Calculated properties

## an O vacancy with added NH near the interface of amorphous SiO2 on amorphous InGaZnO4, 0.3 Å into the amorphous SiO2 from interface 1
TASK results
remark: one site in one model; the passivant doesn't stay bonded at the defect; includes a wider rearrangement of the stack; the same calculation in HSE06 missed its lab check
transition level above valence band of amorphous InGaZnO4 (+3/+2): 0.69 eV
transition level above valence band of amorphous InGaZnO4 (+2/0): 0.50 eV

## N on O's site with added H near the interface of amorphous Al2O3 on amorphous InGaZnO4, 6.6 Å into the amorphous InGaZnO4 from interface 2
TASK results
remark: one site in one model; a metastable level in HSE06; the glass itself may hold the carrier; the passivant doesn't stay bonded at the defect; includes a wider rearrangement of the stack; the same calculation in HSE06 missed its lab check
transition level above valence band of amorphous InGaZnO4 (+1/0): 0.08 eV